First-principles data

[r²SCAN] Zr5NiSb3 (space group P63/mcm), r2SCAN structure: Fermi velocity averaged over the Fermi surface = 3.60 ×10⁵ m/s
[r2SCAN-D4//ωB97X-D3(BJ)] the gas-phase dissociation CuH → Cu + H (remark: not checked against measurements): BDE at 0 K = 2.80 eV
[harmonic transition-state theory on rev-vdW-DF2] H2O* + I* → HI* + OH* on the Si-terminated IrSi(011) surface (b < a < c) (remark: this method missed its lab check on barriers; a lower minimum lies just before the saddle; probably too high; no saddle, and the path may rise further): log10 of the forward rate constant in site⁻¹ s⁻¹ at 200 °C and unit coverages = 9.7, log10 of the forward rate constant in site⁻¹ s⁻¹ at 300 °C and unit coverages = 10.4, log10 of the forward rate constant in site⁻¹ s⁻¹ at 400 °C and unit coverages = 11.0
[r2SCAN+rVV10] bare Cu(111) surface, reaction triazole → C2H2N3* + H* (by N-H scission; triazole = 1,2,4-triazole), slab cell with a surface area of 0.88 nm²: Bader partial charge on the reacting N atom in the transition-state structure = -0.80 e, Bader partial charge on the reacting H atom in the transition-state structure = 0.07 e
[rev-vdW-DF2 with HSE06 band edges] 2H-MoSe2 (space group P63/mmc), P on Mo's site, with the pure elements as reservoirs (remark: not checked against measurements): formation energy for E_F in the middle of the band gap = 4.04 eV, ground-state defect charge for E_F − E_V = E_g/2 = -1 e
[HSE06] C (space group Fd-3m), Fe on C's site, net spin 1 μB at charge +1 and 0 μB at charge 0: charge-state transition level (0/+) referenced to the VBM = 0.38 eV, charge-state transition level (0/+) under the CBM = 4.91 eV
[r2SCAN+rVV10//rev-vdW-DF2] orthorhombic W3O8 (space group No. 55) (remark: not checked against measurements): formation energy from the elements = -2.29 eV atom⁻¹; vs experiment: W3O8 (phase not stated): formation enthalpy -2232.2 kJ/mol (298 K)
[ωB97M-V//ωB97X-D3(BJ)] gas-phase dissociation chd⁺ → C6H7⁺ (SMILES [CH]1C=CC=CC1) + H, parent molecule: 1,3-cyclohexadiene (remark: not checked against measurements): 0 K dissociation energy = 1.90 eV